[B3LYP-D4/C-PCM with 12 explicit outer waters] aqueous [Co(C₂H₇NO)₂(H₂O)₂]³⁺ ion, octahedral, singlet, ligand bound by 2 alcohol OH and 2 amine N, protonated at coordinated alcohol O ×2; ligand, in any protonation state: ethanolamine: mean bond length from Co to the ligand's alcohol OH = 1.942 Å, mean bond length from Co to the ligand's amine N = 1.931 Å, mean bond length from Co to water = 1.927 Å, number of hydrogen bonds donated to the outer waters = 9, number of hydrogen bonds accepted from the outer waters = 0.00